* Sc–Os pair (neutral atoms, isolated), lowest-energy state found, zero impact parameter, as a function of c.m. collision energy: scalar-relativistic r²SCAN (remark: not checked against measurements) closest-approach distance at 300 eV 0.841 Å, closest-approach distance at 1000 eV 0.624 Å, closest-approach distance at 3000 eV 0.4448 Å
* the gas-phase dissociation Sb(SiH3)3 → Sb(SiH3)2 + SiH3: ωB97M-V//ωB97X-D3(BJ) (remark: not checked against measurements) 0 K bond dissociation energy 2.56 eV
* Al in place of one Si atom in the top plane of the Si/Ti-terminated C54-TiSi2(131) surface, a < b < c setting: r²SCAN+rVV10 on rescaled rev-vdW-DF2 geometries (remark: the same calculation in rev-vdW-DF2 missed its lab check on pure metals) substitutional energy of Al at the Si site (μ_Al and μ_Si from the pure solids) 0.32 eV, solute segregation energy (zero at the corresponding site 4.6 Å deep, negative where this site is more stable) -0.08 eV
* bond cleavage in MoO(OH)Cl₂* yielding MoOCl₂* and OH* on a hexagonal MoSi₂(101̄1) surface terminated by Si atoms: harmonic transition-state theory on rev-vdW-DF2 (remark: this method missed its lab check on barriers) lg(k_fwd/s⁻¹) at 200 °C 9.1, lg(k_fwd/s⁻¹) at 300 °C 9.8, lg(k_fwd/s⁻¹) at 400 °C 10.3, base-10 logarithm of the per-site reverse rate constant in s⁻¹ at 300 °C and unit coverages 2.4
* Zn in fcc Rh at the Σ = 11 symmetric tilt boundary, GB plane (113), rotation axis [11̄0], most favorable segregation site, 1 solute per 0.84 nm²: r²SCAN minimum Zn-Rh distance from the solute 2.52 Å, QTAIM charge of the Zn solute 0.50 e, Voronoi atomic volume of segregated Zn 14.1 Å3
* gas-phase reaction AlMe2(NEtMe) → AlMe2 + NEtMe: a collision-limit estimate on ωB97M(2)//PBE0-D3(BJ) (remark: not checked against measurements) upper-bound log10 k(p→∞) at 200 °C, with k in s⁻¹ -24.8, upper-bound log10 k(p→∞) at 300 °C, with k in s⁻¹ -17.1, upper-bound log10 k(p→∞) at 400 °C, with k in s⁻¹ -11.7
* Cu₂O(100) with 5.6 bridging OH/nm² (model of native copper oxide), tetrakis(dimethylamido)zirconium adsorbed, 1.43 nm² surface unit cell, gas-phase pressure of 10 Pa: transition-state theory on rev-vdW-DF2//r²SCAN+rVV10 (remark: not checked against measurements; includes a rearrangement of the surface) log10 of the equilibrium fractional coverage by the intact molecule at 250 °C, ignoring reactions -8.9
* In-Ga-Zn oxide (amorphous, 4:1:1 metal atomic ratio), O atom (bonded to 4 In; 3.01 Å from the defect) at an O vacancy (charge +2; the missing O was bonded to 3 In and 1 Zn; nearest metals In at 2.4 Å, In at 2.4 Å, In at 2.5 Å, Zn at 2.5 Å and Zn at 3.2 Å): HSE06 on r²SCAN geometries (remark: such values missed their lab check; a learned potential made the glass) nuclear quadrupole coupling constant C_Q of ¹⁷O 0.82 MHz
* platinum dialuminide (PtAl₂) (Fm3̄m), Cl interstitial defect, p(Cl₂) = 1 bar, compound formation neglected: RPBE on rescaled r²SCAN geometries (remark: not checked against measurements; a lower, broken-up form of the interstitial isn't counted) base-10 logarithm of the solid solubility of chlorine at 100 °C in atoms per matrix atom -37.3, base-10 logarithm of the solid solubility of chlorine at 400 °C in atoms per matrix atom -21.8, base-10 logarithm of the solid solubility of chlorine at 800 °C in atoms per matrix atom -14.6
* the reaction Ru(acac)2(CO)2(g) + SiCl4(g) + 9 H2(g) → RuSi(s) + 5 C2H4(g) + 2 CO(g) + 4 HCl(g) + 4 H2O(g), acac: acetylacetonate: optB88-vdW//rev-vdW-DF2 (remark: this method missed its lab check, putting depositions too far uphill) ΔE_rxn (electronic) 5.17 eV, Gibbs reaction energy at 200 °C, all gases at 1 bar each 1.91 eV, Gibbs reaction energy at 300 °C, all gases at 1 bar each 1.09 eV, Gibbs reaction energy at 400 °C, all gases at 1 bar each 0.31 eV
* non-crystalline SiO₂ with 4.1 surface OH groups per square nanometer, reaction Ru(C6H6)(chd) → Ru(C6H6)* + chd (Ru(C6H6)(chd) = (benzene)(1,3-cyclohexadiene)ruthenium) at a full inhibitor layer of (dimethylamino)trimethylsilane (bound by SiMe3(NMe2) + H* → SiC3H9* + C2H7N; 2.8 per nm²), surface cell area 1.45 nm²: HSE06-D3(BJ)//r²SCAN+rVV10 (remark: not checked against measurements; a spectator ligand has slipped on or left its metal; one patch of a glass that a learned potential made; the slab has a lower form) reaction energy including product desorption, relative to the separated reactants 3.39 eV
* gaseous InBr3(thf), name: tribromo(tetrahydrofuran)indium: ωB97M-V//ωB97X-D3(BJ) Br 4p weight in the hole orbital created by vertical ionization 99 %, hole-orbital RMS radius (vertical ionisation) 1.9 Å